* Ga2InP3 (space group Imm2, no. 44): r²SCAN volume 22 Å³ per atom